First-principles data

[r²SCAN+rVV10//rev-vdW-DF2] fluorine abstraction from adsorbed Al(CH₃CH(CH₂)CH₃)3F by the aluminum/iridium-terminated (110) face of IrAl to leave Al(CH₃CH(CH₂)CH₃)3 and F on the surface (remark: this method puts whole depositions too far uphill; a bond is so stretched that an adsorbate may be little more than its pieces): Δ_rE for separately adsorbed species = 0.80 eV
[rev-vdW-DF2] H_Ni defect 1.7 Å beneath the Ni/Si-terminated (111) surface of NiSi, axes b < a < c, H sits at the side of the vacancy, whose formation is included (remark: this method missed its lab check on pure metals): substitution energy (H taken from gaseous ½ H2, Ni returned to ferromagnetic solid Ni) = 1.79 eV, segregation energy relative to the equivalent site 4.0 Å below the surface (negative if this site is favored) = -0.59 eV
[scalar-relativistic ωB97M-V] isolated neutral Sn–Cs atom pair, lowest electronic state found, head-on collision, vs. center-of-mass energy (remark: not checked against measurements): turning-point distance for a collision energy of 1 eV = 2.494 Å, turning-point distance for a collision energy of 3 eV = 2.267 Å, turning-point distance for a collision energy of 10 eV = 1.955 Å, turning-point distance for a collision energy of 30 eV = 1.642 Å, turning-point distance for a collision energy of 100 eV = 1.295 Å, turning-point distance for a collision energy of 300 eV = 1.015 Å
[CCSD(T)//ωB97X-D3(BJ)] O-loss channel forming NO₂⁻ in DEA to gaseous NO₃, parent molecule: the neutral radical of the nitrato ligand (remark: not checked against measurements): thermochemical threshold at 0 K = -0.29 eV
[r²SCAN-D4//PBE0-D3(BJ)] gas-phase reaction ZnCpMe → ZnMe + Cp (remark: not checked against measurements): bond dissociation enthalpy (BDE) at 298 K = 286.5 kJ mol⁻¹
[B2GP-PLYP-D3(BJ)//ωB97X-D3(BJ)] Cl⁻ formation from gaseous MoCl₂(CO)₂ by electron-induced ion-pair dissociation, leaving MoCl(CO)₂⁺ (remark: not checked against measurements; a ground state's spin is unsure): thermochemical threshold at 0 K = 8.43 eV
[HSE06-D3(BJ)//r²SCAN+rVV10] hydroxylated monoclinic ZrO₂(1̄11) with 4.5 bridging OH nm⁻², reaction HfCp(OMe)3 → Hf(C5H5)(OMe)2* + OMe* (with one of the surface's OH pulled off it and onto the Hf; HfCp(OMe)3 = (cyclopentadienyl)trimethoxohafnium), A = 1.33 nm² per cell (remark: not checked against measurements; the product is barely a minimum): energy change of reaction from isolated reactants to adsorbed products = -2.59 eV
[optB88-vdW//rev-vdW-DF2] CH₃(ads) layer on HfSi(210) (Si-term., b < c < a), in-plane cell area 1.07 nm² (remark: not checked against measurements; the surface itself rearranges; at best metastable in rev-vdW-DF2; a forced packing, past saturation): average binding energy per adsorbate at 12.2 per nm², with negative meaning bound = -1.42 eV